compound; symmetry; case; theory; remark; result
monoclinic ZrO2; P21/c; F on O's site next to F on O's site, charge +1, spin 1/2, on the O site with 3 Zr at a mean 2.09 Å and the O site with 3 Zr at a mean 2.09 Å, about C1 symmetry, nucleus: Zr with 5 O at 2.11 to 2.20 Å and 2 F at 2.21 Å, with the most spin; HSE06; -; "spin-up minus spin-down electron count in the atom's Voronoi cell 0.437 electrons; net s-electron spin within the atom's projector augmented-wave sphere 0.035 electrons; d contribution to the site's PAW-sphere spin magnetisation 0.332 electrons; f-orbital spin population in the atom's PAW sphere 0.001 electrons"
In-Ga-Zn oxide (amorphous, 1:4:1 metal atomic ratio); -; "Ga atom (neighbours O at 1.84, 1.85 and 1.86 Å; H at 1.67 Å; nearest metal Zn at 2.94 Å; 1.67 Å from the defect) at an O vacancy holding one H (charge +1; as H on metal; the missing O was bonded to 3 Ga; nearest metals Ga at 1.7 Å, Ga at 1.9 Å, Ga at 2.4 Å, Ga at 3.6 Å and Ga at 3.8 Å)"; LAK ΔSCF on r²SCAN geometries; "not checked against measurements; a learned potential made the glass; without the cell's charged background, about 0.2 eV higher per unit of positive charge"; core-electron binding energy shift ΔCEBE of Ga 2p from the Ga mean in the defect-free film 0.37 eV
amorphous In-Zn-O with In:Zn = 1:1; -; "In atom (bonded to 6 O; 2.92 Å from the defect) at interstitial H (charge -1; as H on metal; nearest metals Zn at 1.6 Å, Zn at 1.6 Å, In at 2.9 Å, In at 2.9 Å and In at 3.2 Å)"; r²SCAN; "not checked against measurements; a learned potential made the glass; usually not the lowest form at this charge; includes a lasting rearrangement of the glass; without the cell's charged background, about 0.2 eV higher per unit of positive charge; with the core hole its sign may differ"; "initial-state indium 1s core-electron binding energy minus its mean value in the film without defects 0.16 eV; In 1s binding energy shift in the initial-state approximation, relative to the same atom without the defect -0.06 eV"
a single Ga adatom on Cu(100); -; -; transition-state theory on r²SCAN+rVV10; "this method missed its lab check on barriers; the prefactor is assumed, and may be tenfold off"; "Γ_ex per path for adatom exchange with a surface atom at 25 °C 0.15 s⁻¹; Γ_ex per path for adatom exchange with a surface atom at 100 °C 74 s⁻¹; Γ_ex per path for adatom exchange with a surface atom at 250 °C 90000 s⁻¹; Γ_ex per path for adatom exchange with a surface atom at 400 °C 4.6e+06 s⁻¹"
α-In₂Se₃-type monolayer of Ga₂SeTe₂ (Se-Ga-Te-Ga-Te from the bottom); -; reversed polarity (4-fold metal at top), cell clamped to the polar one (4-fold metal at bottom); HSE06 on r²SCAN+rVV10 geometries; "not checked against measurements; the polar form is unstable"; "VBM energy at 0.09 of the Γ→M path referenced to the vacuum level above -4.514 eV; CBM with respect to the top-surface vacuum level (at 0.91 of the distance from Γ to M) -3.597 eV"
antipolar orthorhombic (Pbca) Hf0.5Zr0.5O2 with S on 6.25% of the anion sites; -; σ = 0, single SQS configuration, Hf₁₆Zr₁₆O₆₀S₄; r²SCAN+rVV10; -; "mean atomic charge of Hf from Bader analysis 2.69 e; mean atomic charge of Zr from Bader analysis 2.67 e; mean atomic charge of O from Bader analysis -1.35 e; mean atomic charge of S from Bader analysis -1.14 e"
In-Ga-Zn oxide (amorphous, 3:1:2 metal atomic ratio); -; "O atom (bonded to 1 In and 2 Zn; 2.71 Å from the defect) at an O vacancy holding one H (charge -1; as H on metal; the missing O was bonded to 3 In and 1 Ga; nearest metals In at 2.0 Å, Ga at 2.1 Å, In at 2.2 Å, In at 2.2 Å and Zn at 3.3 Å)"; r²SCAN; "such values missed their lab check; a learned potential made the glass; it may ionize in a larger cell; metals trap two of the electrons, and in HSE06 such forms are almost never as stable as charge +1"; "¹⁷O NMR quadrupolar coupling parameter C_Q 4.10 MHz; electric-field-gradient (EFG) asymmetry η 0.47"
amorphous In-Ga-O with In:Ga = 2:1; -; Ga atom (bonded to 5 O at 1.92 to 1.98 Å), defect-free quenched configuration #8; r²SCAN; "such values missed their lab check; a learned potential made the glass"; "C_Q(⁷¹Ga) 20.2 MHz; electric-field-gradient (EFG) asymmetry η 0.34"
unsupported slab model of β-Ga₂O₃(010) built from 10 cation layers of the C2/m crystal; -; indices referred to a 12.2 × 3.0 × 5.8 Å cell, 2 × (2 N substituting for 3 O) per 69 Å² surface cell on each side; r²SCAN+rVV10; "not checked against measurements; it may have no barrier to the lower form; only metastable"; "average bond length d_avg in cation layer 7 counted from the side where the vacuum level is higher 1.925 Å; average bond length d_avg in cation layer 8 counted from the side where the vacuum level is higher 1.912 Å; average bond length d_avg in cation layer 9 counted from the side where the vacuum level is higher 1.945 Å; average bond length d_avg in cation layer 10 counted from the side where the vacuum level is higher 1.899 Å"
LaAlO₃ with an amorphous structure; -; reaction Al-O + NH3 → Al-NH2 + H-O of one molecule with one Al-O bond, one scissile bond (1.78 Å, chosen for a low TS), attacked Al center bound to 4 O, leaving-group O to 2 Al and 2 La at 99°, 109° and 136° to the scissile bond; transition-state theory on r²SCAN+rVV10; "not checked against measurements; a learned potential made the glass; other bonds change too; the search is unsure in glasses with a metal; no tunnelling or back reaction"; "log10 of the rate constant in s⁻¹ from the pre-reaction complex at 400 °C 11.6; log10 of the rate constant in s⁻¹ from the pre-reaction complex at 900 °C 12.2"
gaseous Cr(CO)4(PF3)⁻; -; anion of: tetracarbonyl(trifluorophosphine)chromium; ωB97M-V//ωB97X-D3(BJ); -; ground-state spin multiplicity (2S + 1) 2
cubic rhodium metal (Rh); Fm-3m; Al replacing Rh at the peak of the γ-surface path for a 1/6[11-2] displacement on (111); PBEsol on r²SCAN geometries; not checked against measurements; segregation energy on the site near the fault that is lowest in r2SCAN but not in this method, negative if bound -0.062 eV
reaction Ru(C2H5)Cp(CO)2* → RuCp(CO)2* + C2H5* on Ru(10-15) precovered with 8.9 NH per nm²; -; simulation cell of 1.69 nm² in the surface plane; rev-vdW-DF2; this method missed its lab check on clean surfaces' barriers; "energy barrier for the surface reaction from the adsorbed initial state 1.64 eV; transition-state energy relative to the gas-phase reactant 0.01 eV"
Ta(NtBu)(NEt2)3 adsorbed on chlorinated monoclinic HfO2(-111), with 2.3 terminal Cl and 6.9 bridging Cl per nm²; -; intact molecule, surface coverage 0.57 nm^-2; rev-vdW-DF2//r²SCAN+rVV10; not checked against measurements; adsorption energy (negative if bound) -0.88 eV
interstitial hydrogen near the interface of SiO₂ with Si₀.₇₅Ge₀.₂₅(110) pseudomorphically strained to Si; -; 0.4 Å into the amorphous SiO2 from interface 1, bonded to 1 Si at charge +1, bonded to 1 Si at charge -1, Fermi level at the VBM of Si0.75Ge0.25, against H2 molecules; r²SCAN; "one site in one model; not checked against measurements"; "defect formation energy E_f for q = +1 0.72 eV; defect formation energy E_f for q = 0 1.44 eV"
reaction Ni(Me-amd)2(g) → Ni(s) + 2 C2H4(g) + 4 HCN(g) + 3 H2(g); -; Me-amd: N,N'-dimethylacetamidinate; ωB97M-V with measured sublimation enthalpies; this method missed its lab check; change in enthalpy on reaction, ΔH, at 298 K 5.30 eV
diamond-cubic Ge; Fd-3m; Ta on Ge's site, at the measured lattice, charge -1, spin 1, about Td symmetry, nucleus: Ge with 4 Ge at 2.44 to 2.45 Å, 4.03 Å from the atom with the most spin, mean of 12 alike; DD-PBE0 on HSE06 geometries; the isotropic part lacks core polarization; "isotropic ⁷³Ge hyperfine constant -12.1 MHz; ⁷³Ge dipolar hyperfine constant T (A∥ = a_iso + 2T) -0.29 MHz"
reaction Pt(CH3)2(cod)* + H* → Pt(CH3)(cod)* + CH4* on Pt(111); -; cod: 1,5-cyclooctadiene; rev-vdW-DF2; -; "breaking Pt-C bond distance at the TS 2.35 Å; C-H separation at the saddle point for the nascent bond 1.53 Å; rigid-slab imaginary frequency at the first-order saddle point, given as a positive number 681 cm⁻¹; net Bader charge of the adsorbate at the transition state 0.53 e; E_ZPE(TS) − E_ZPE(IS) -0.02 eV"
an O vacancy near the interface of HfO2 on Si(001); -; 1.0 Å into the amorphous HfO2 from interface 2, the lower (001) face of Si against HfO2, total charge 0, reaction: the O vacancy + H2 → 2 H on its cations; r²SCAN+rVV10 + transition-state theory with a kT/h prefactor; "one path at one site in one model; the H2 is bound to the site; may include a change elsewhere in the stack; not checked against measurements"; "log10(k_reverse [s⁻¹]) at 125 °C, incl. ZPE -4.1; log10(k_reverse [s⁻¹]) at 400 °C, incl. ZPE 3.1"
second transition state of H₃PO₄-aided water attack on the SiO₂ model cluster Si(OH)₃-OSi(OH)₂F in aqueous solution (Si–O cleavage pathway); -; "3 further explicit waters, etchant at 1 mol/L, associative path; at this point: Si-O breaks and 2 H transfers"; ωB97M-V/SMD//B3LYP-D4; -; "Wiberg bond order between the central Si and the leaving O 0.38; net atomic charge of the silicon centre from intrinsic atomic orbitals 1.88 e; IAO charge on the leaving O -0.94 e"
wurtzite GaN; P63mc; Li on Ga's site next to Si on Ga's site, charge 0, spin 1/2, about Cs symmetry, nucleus: Ga with 4 N at 1.93 to 1.96 Å, 1.94 Å from the atom with the most spin, mean of 2 alike; r²SCAN on HSE06 geometries; "the isotropic part lacks core polarization; in a test radical the isotropic part was over 25% off the all-electron value"; "⁶⁹Ga isotropic hyperfine coupling -93.3 MHz; anisotropic part (A∥ − a_iso)/2 of the ⁶⁹Ga hyperfine interaction 1.05 MHz"
second intermediate in the aqueous cleavage of the Si-O bond of Si(NH2)3-OSiH3 (a cluster model of silicon oxynitride) by HF with HCl; -; "3 further explicit waters, etchant at 1 mol/L, its parts already together, associative path; at this point: adduct"; ωB97M-V/SMD//B3LYP-D4; -; "Wiberg bond order between the central Si and the leaving O 0.61; net atomic charge of the silicon centre from intrinsic atomic orbitals 1.80 e; IAO charge on the leaving O -1.03 e; Wiberg bond index of the newly formed Si–F bond 0.49"
SiMe2(NMe2)2 adsorbed on bare GaAs(110); -; intact molecule, surface coverage 0.74 nm^-2; r²SCAN+rVV10; -; "min. d(N–Ga), adsorbate N to surface Ga 2.15 Å; largest change in silicon-nitrogen bond length on adsorption 0.124 Å; largest change in carbon-nitrogen bond length on adsorption 0.038 Å; largest change in silicon-carbon bond length on adsorption -0.015 Å"
RuTi; Pm-3m; interstitial N, most stable site, N next to 2 Ru and 4 Ti, N taken from N2 gas; r²SCAN+rVV10 on rescaled r²SCAN geometries; not checked against measurements; "E_sol (no ZPE) -0.30 eV; energy of solution corrected for zero-point vibrations using r2SCAN frequencies -0.27 eV"